First-principles data

PbPd₄GeAs₂ (space group Pm, no. 6) by r2SCAN+rVV10 -> magnetic moment 0.00 μB per atom
ZnSbO₃(112̄0) (space group R3, no. 146) by HSE06, as a correction to r2SCAN+rVV10 (remark: from the mean of two faces 0.6 eV apart) -> ionization potential from the HSE06 hybrid functional 6.20 eV, E_vac − E_C (HSE06) 3.92 eV